PBEsol predicts that neutral antisite scandium on the aluminum sublattice (Sc$_{\mathrm{Al}}$) in scandium aluminum oxide (Sc$_3$AlO$_6$) (#146) (40-atom cell, chemical potentials of the pure elements) has a defect formation enthalpy ΔH$_f$ of -1.29 eV.
LDA predicts that a two-dimensional crystal of HfSnS$_2$Se$_2$ (#6) (1L) (remark: doubtful) has an E$_{vac}$ − E$_F$ of 6.02 eV.